Simulation summary

[r2SCAN+U+rVV10] spinel MgCr2O4: formation energy from the elements = -2.62 eV per atom [measured: formation enthalpy = -1782.7 kJ/mol, or -2.6395 eV/atom (298 K)]